First-principles data

crystal & space group & functional & shear modulus [GPa] & Young's modulus [GPa] \\
\hline
Ca$_3$SbBO$_3$ & P6$_3$/mmc & DFT-r2SCAN & 46 & 112 \\
MgSn$_2$O$_5$ & Cmcm & DFT-r2SCAN & 67 & 175 \\
Sc$_2$ZrCo & Pnma & DFT-r2SCAN & 31 & 83 \\
Sr2Au3Ga5 & Ibam & DFT-r2SCAN & 28 & 75 \\